Computed values

HgZn4S4Se (Cm, No. 8), neutral V_Zn (site 4 of 4), simulation box of 30 atoms by r2SCAN (remark: doubtful: the moment doesn't fit the electron count, so bands are partly filled on this k-mesh) => cell spin magnetic moment 1.556 μ_B, largest atomic spin magnetic moment 0.231 μ_B